Calculated properties

Task: estimate the ωB97M-V//ωB97X-D3(BJ) result for gaseous SiF(OH)3 (name: fluorotrihydroxysilane) (remark: not checked against measurements).
Answer: ionization energy without geometry relaxation 12.27 eV and IE_ad 11.39 eV

Q: What does transition-state theory on optB88-vdW//r2SCAN+rVV10 give for the reaction Hf(MeCp)2Me(OMe) → Hf(MeCp)2(OMe)* + Me* (Hf(MeCp)2Me(OMe) = methoxo(methyl)bis(methylcyclopentadienyl)hafnium) at a full inhibitor layer of butylphosphonic acid (bound by BuPO3H2 → PC4H10O3* + ½ H2; 5.4 per nm²) on clean W(110) (1.48 nm² supercell, gas pressure 10 Pa) (remark: not checked against measurements; a surface atom is drawn up, over an unknown barrier; from a constrained structure, not a true saddle; its electronic state is in doubt; the final products' energy is unknown; the inhibitors move aside, over an unknown barrier; with estimated vibrations)?
A: The log10 of the net rate per site in s⁻¹ at 150 °C, ignoring competing reactions is -134.3, the log10 of the net rate per site in s⁻¹ at 250 °C, ignoring competing reactions is -109.6 and the log10 of the net rate per site in s⁻¹ at 350 °C, ignoring competing reactions is -92.9.

Q: What does r2SCAN+rVV10 give for rearranged NH2/NH-terminated amorphous Si3N4 after adsorption of 1.7 HCl/nm² (surface area of 1.16 nm² per cell) (remark: a rebuilt layer, which a real surface needn't reach; one patch of a glass that a learned potential made)?
A: The mean net atomic charge (Bader) of added Cl with 1 Si neighbours is -0.81 e and the d(Cl-Si), mean for added Cl bonded to 1 Si is 2.074 Å.

Q: What does HISS give for a substitutional Te impurity at the O site (Te(O)) in monoclinic zirconium dioxide (space group P2_1/c, no. 14) (O site, CN = 3 (Zr), d_avg = 2.09 Å, M = 0 μB (q = 0), 1 μB (q = -1)) (remark: such values missed their lab check)?
A: The E(q = 0, Req of q = -1) − E(q = 0, Req of q = 0) is 0.95 eV, the Huang–Rhys S of the final charge state 0 after a vertical transition at the geometry of charge state -1 is 20, the effective vibrational energy ħΩ of the charge 0 state along the 0/-1 configuration coordinate is 39 meV and the effective vibrational energy ħΩ of the charge -1 state along the 0/-1 configuration coordinate is 36 meV.

Q: What does r2SCAN+rVV10 give for wurtzite Ga0.75Sc0.25N with Y on 16.7% of the cation sites (stress-free, one quasi-random Ga28Sc12Y8N48 cell)?
A: The mass density ρ is 5.180 g/cm3, the effective polar optical phonon frequency in the plane normal to c is 503 1/cm and the c-axis effective polar phonon wavenumber is 407 1/cm.

Task: estimate the DD-PBE0 on r2SCAN geometries result for an interstitial Cu atom in hydrogenated amorphous carbon (a-C:H) containing 36 at.% H (electron chemical potential at midgap) (remark: not checked against measurements; the glass is a bond-switching model).
Answer: energetically favoured charge state 0.00 e

Q: What does r2SCAN on r2SCAN+rVV10 geometries give for one HCl molecule in a-C:H with a hydrogen content of 36 at.% (simulation cell C96H54) (within the 24-membered carbon ring at a single cell's bottleneck, centred 1.65 Å from the nearest atom of the undeformed glass, tightest contact 1.62 Å between H and C) (remark: not checked against measurements; the glass is a bond-switching model; for the intact gas, which may also react with the glass; a lower path may be missing)?
A: The permeation barrier (highest point on the lowest-barrier path through the glass, relative to the free gas) is 1.96 eV and the diffusion barrier (highest point on the lowest-barrier path through the glass, relative to the lowest-energy site) is 2.27 eV.

Task: estimate the DD-PBE0 result for interstitial Cl in a-InGaZnO4 cooled at a rate of 3 K ps⁻¹ (site with chloride when q = -1, Cl–Zn and Cl–In bond lengths 2.41 and 2.58 Å respectively, n-type limit with EF at the CBM, vs. 1/2 Cl2) (remark: a learned potential made the glass; not checked against measurements; one site in one model).
Answer: defect formation energy, q = -1 -0.39 eV

Q: What does RPBE on r2SCAN geometries give for tungsten semicarbide (space group P-31m, no. 162)?
A: The E_f (against diamond) is -0.1 eV per atom.

Task: estimate the r2SCAN-D4//ωB97X-D3(BJ) result for electron-impact cracking of WFCl5 gas to WFCl4⁺ + Cl + 2e⁻ (remark: not checked against measurements).
Answer: 0 K thermochemical limit for the reaction 10.94 eV

Q: What does RPBE give for atomic O adsorbed on the clean TiC(100) surface (adsorbate loading of 0.82 per nm²)?
A: The shortest interfacial O-Ti bond, adsorbate O to substrate Ti is 2.15 Å.

Task: estimate the RPBE-D3//r2SCAN+rVV10 result for HfCp(NMe2)3 adsorbed on bare AlN(10-10) (coverage 0.59 per nm², intact) (remark: not checked against measurements; partly dissociated, with a bond stretched by over 18%; at best metastable, as a reacted form is lower in r2SCAN+rVV10).
Answer: adsorption energy (negative if bound) -3.92 eV

Task: estimate the ωB97M-V//r2SCAN+rVV10 result for the reaction Cl* + AsH3 → AsH2* + HCl on Si(100)-(2×1), with one Cl on each dimer atom (1.18 nm² cell) (remark: not checked against measurements).
Answer: energy of the separated products relative to the separated reactants 0.30 eV

Task: estimate the ωB97M-V//ωB97X-D3(BJ) result for the gas-phase ligand exchange Cu(dmap)2 + SiH2Cl2 → Cu(dmap)Cl + SiH2ClOCH(CH2N(CH3)2)(CH3) (dmap: 1-dimethylamino-2-propoxide).
Answer: Eckart tunnelling factor κ at 100 °C for the highest TS 1, Eckart tunnelling factor κ at 200 °C for the highest TS 1, Eckart tunnelling factor κ at 300 °C for the highest TS 1 and Eckart tunnelling factor κ at 400 °C for the highest TS 1

Q: What does vdW-DF2 give for the TaCl5 adsorption complex on clean Co(0001) (associative (non-dissociative) adsorption at 1.19 nm⁻²) (remark: the same calculation in r2SCAN+rVV10 missed its lab check)?
A: The adsorption energy (negative if bound) is -1.18 eV.

Q: What does detailed balance with unit sticking on r2SCAN+rVV10//rev-vdW-DF2 give for AlBr2I adsorbed on Al-terminated γ-TiAl(110) (remark: the same calculation in rev-vdW-DF2 missed its lab check on binding energies; the slab's lower magnetic state isn't used)?
A: The log10 of the rate constant for desorption in s⁻¹ at 200 °C is -6.4, the log10 of the rate constant for desorption in s⁻¹ at 300 °C is -2.3 and the log10 of the rate constant for desorption in s⁻¹ at 400 °C is 0.5.

Task: estimate the optB88-vdW//r2SCAN+rVV10 result for bis(ethylbenzene)molybdenum adsorbed on a full inhibitor layer of (dimethylamino)trimethylsilane (bound by SiMe3(NMe2) + H* → SiC3H9* + C2H7N; 2.8 per nm²) on amorphous SiO2 with 4.1 OH per nm² (1.45 nm² cell) (remark: not checked against measurements; one patch of a glass that a learned potential made; the slab has a lower form).
Answer: molecular adsorption energy (negative if bound) -0.97 eV

Task: estimate the LAK on r2SCAN geometries result for an O atom (neighbours Ga at 1.93 Å (which has 5 O), In at 2.27 Å (5 O), In at 2.28 Å (7 O), In at 2.34 Å (6 O); H at 1.87 Å; 1.87 Å from the defect) at interstitial H (charge 0; as H on metal; nearest metals In at 2.1 Å, Ga at 2.7 Å, In at 2.8 Å, In at 3.2 Å and Ga at 3.2 Å) in non-crystalline In-Ga oxide of metal composition In:Ga = 2:1 (remark: a learned potential made the glass; the structure isn't a minimum in HSE06; this form is never the stable one in HSE06).
Answer: s-orbital spin population in the atom's PAW sphere 0.013 electrons and spin-up minus spin-down p occupancy of the atom's PAW sphere 0.230 electrons

Task: estimate the r2SCAN+rVV10 result for a surface F atom (bonded to Ga; accepting an H bond from N; level with the surface's top heavy atom; one of 6 alike) of GaN(10-10), with one F on each top Ga and one H on each top N.
Answer: d(F–Ga) 1.77 Å and H···A hydrogen-bond length (accepted from N) 2.19 Å

Q: What does HSE06 on r2SCAN geometries give for an O atom (bonded to 2 In, 1 Ga and 1 Zn; 3.44 Å from the defect) at an O vacancy (charge 0; the missing O was bonded to 1 In, 1 Ga and 1 Zn; nearest metals Ga at 1.7 Å, In at 1.8 Å, Zn at 2.5 Å, Zn at 3.3 Å and Zn at 3.5 Å) in amorphous multicomponent oxide with In, Ga and Zn cations in a mole ratio of 1:3:6 (remark: such values missed their lab check; a learned potential made the glass)?
A: The ¹⁷O quadrupole coupling constant (C_Q) is 6.01 MHz.

Task: estimate the ωB97M-V//ωB97X-D3(BJ) result for the gas-phase dissociation ZrCl4(NCMe)⁺ → ZrCl4 + MeCN⁺ (NCMe: acetonitrile) (remark: not checked against measurements).
Answer: energy of dissociation at 0 K 2.94 eV

Task: estimate the r2SCAN+rVV10 result for the reaction Hf* + 4 Cl* + 4 CH3OH(g) → Hf vacancy + Hf(OCH3)4(g) + 4 HCl(g) at a top Hf atom (originally bonded to 4 O and 3 Cl) on chlorinated (-111)-oriented slab of monoclinic HfO2 with 9.2 × 10¹⁴ chlorine atoms per cm² (surface area of 1.31 nm² per cell) (remark: this method missed its lab check on which materials etch; includes the strain of a crowded layer; may include a rearrangement of the surface).
Answer: overall ΔE per removed atom 2.63 eV

Q: What does ωB97M-V//r2SCAN+rVV10 give for the ligand transfer O* + COCl2 → O-COCl* + Cl*, which hands Cl to a top Mo atom (originally bonded to 6 O) on clean (010) facet of α-MoO3 (surface area of 1.29 nm² per cell) (remark: not checked against measurements; the slab may be too thin)?
A: The adsorption energy of the reactant in the initial state, negative when bound is -0.36 eV and the energy change from the separated reactants to the product is 0.50 eV.

Task: estimate the CCSD(T)//ωB97X-D3(BJ) result for gaseous Mn(EtCp) (name: (ethylcyclopentadienyl)manganese) (remark: not checked against measurements).
Answer: EA_vert 0.54 eV, EA_adiab 0.65 eV and first VDE of the corresponding monoanion 1.33 eV